Simulation summary

Task: estimate the r2SCAN+rVV10 shifted to the HSE06 gap result for TlI-type thallium(I) bromide.
Answer: refractive index extrapolated to infinite wavelength 2.34, ε_inf 5.49, index of refraction at 589 nm 2.51, optical anisotropy Δn in the long-wavelength limit 0.117, Δn at 589 nm 0.161 and E_onset (direct absorption, α = 1/μm) 2.76 eV
As measured, TlBr (Pm-3m) has a refractive index of 2.371 and an electronic permittivity of 5.4 (table mostly at 300 K).

Task: estimate the r2SCAN result for magnesium nitrate (No. 205).
Answer: elastic tensor component C11 51.1 GPa, elastic tensor component C12 38.2 GPa and elastic tensor component C44 21.2 GPa